Simulation summary

r²SCAN+rVV10 predicts that Ca2PbCdCl8 (P2/m, No. 10) has an electrons per atom (filled shells, Pb 6s) of 2.0, a band centre from the valence band top (filled shells, Pb 6s) of -5.73 eV, an electrons per atom (filled shells, Pb 6p) of 1.2, an electrons per atom (filled shells, Cd 4d) of 10, a band centre from the valence band top (filled shells, Cd 4d) of -7.02 eV and an electrons per atom (filled shells, Cl 3p) of 5.7. r²SCAN+U predicts that Ag2CuPt2O6 (C2/m) has an electrons per atom (filled shells, Ag 4d) of 9.7, a band centre from the valence band top (filled shells, Ag 4d) of -3.07 eV, an electrons per atom (filled shells, Cu 3d) of 9.2, a band centre from the valence band top (filled shells, Cu 3d) of -3.76 eV, an electrons per atom (filled shells, Pt 5d) of 7.6 and a band centre from the valence band top (filled shells, Pt 5d) of -3.91 eV. DFT-r2SCAN gives pyrochlore lutetium stannate an electrons per atom (filled shells, Sn 5p) of 0.9, a band centre from the valence band top (filled shells, Sn 5p) of -3.74 eV, an electrons per atom (filled shells, O 2p) of 5.0 and a band centre from the valence band top (filled shells, O 2p) of -2.23 eV. DFT-r2SCAN predicts that CoSeS (P2_13, No. 198) has an electrons per atom (filled shells, Co 3d) of 7.8, a band centre from the Fermi level (filled shells, Co 3d) of -2.14 eV, an electrons per atom (filled shells, Se 4p) of 4.2, a band centre from the Fermi level (filled shells, Se 4p) of -4.86 eV, an electrons per atom (filled shells, S 3p) of 4.4 and a band centre from the Fermi level (filled shells, S 3p) of -5.08 eV. DFT-r2SCAN gives Bi4Ti3O12 (Pc) an electrons per atom (filled shells, Bi 6s) of 1.8, a band centre from the valence band top (filled shells, Bi 6s) of -8.11 eV, an electrons per atom (filled shells, Bi 6p) of 1.3, a band centre from the valence band top (filled shells, Bi 6p) of -3.71 eV, an electrons per atom (filled shells, Ti 3d) of 2.0 and a band centre from the valence band top (filled shells, Ti 3d) of -3.24 eV. DFT-r2SCAN gives calcium hexafluoroplumbate (CaPbF6) (Fm-3m, No. 225) an electrons per atom (filled shells, Pb 6s) of 0.7, a band centre from the valence band top (filled shells, Pb 6s) of -5.54 eV, an electrons per atom (filled shells, Pb 6p) of 0.6, a band centre from the valence band top (filled shells, Pb 6p) of -2.32 eV, an electrons per atom (filled shells, F 2p) of 5.6 and a band centre from the valence band top (filled shells, F 2p) of -0.84 eV. DFT-r2SCAN gives V4Ru3Ir (Pmmm, No. 47) an electrons per atom (filled shells, V 3d) of 3.8, a band centre from the Fermi level (filled shells, V 3d) of -2.66 eV, an electrons per atom (filled shells, Ru 4d) of 7.3, a band centre from the Fermi level (filled shells, Ru 4d) of -3.54 eV, an electrons per atom (filled shells, Ir 5d) of 7.9 and a band centre from the Fermi level (filled shells, Ir 5d) of -4.13 eV. DFT-r2SCAN gives V12RhGa3 (Pmmm, No. 47) an electrons per atom (filled shells, V 3d) of 4.0, a band centre from the Fermi level (filled shells, V 3d) of -1.57 eV, an electrons per atom (filled shells, Rh 4d) of 8.2, a band centre from the Fermi level (filled shells, Rh 4d) of -3.77 eV, an electrons per atom (filled shells, Ga 4s) of 1.2 and a band centre from the Fermi level (filled shells, Ga 4s) of -7.34 eV.